According to HSE06 on r²SCAN geometries, a Zn atom (with a share of the trapped electrons; neighbours O at 1.91 and 1.93 Å; nearest metal In at 2.62 Å; 4.95 Å from the defect) at interstitial H (charge -1; as a hydroxyl; nearest metals In at 2.6 Å, Zn at 2.6 Å, Ga at 2.7 Å, Ga at 2.8 Å and In at 3.0 Å) in InGaZnO$_{4}$ with an amorphous structure (remark: such values missed their lab check; a learned potential made the glass; metals trap two of the electrons, and in HSE06 such forms are almost never as stable as charge +1; includes a lasting rearrangement of the glass) has a ⁶⁷Zn quadrupolar coupling constant C_Q of 41.6 MHz and an asymmetry parameter η of the electric field gradient tensor of 0.16.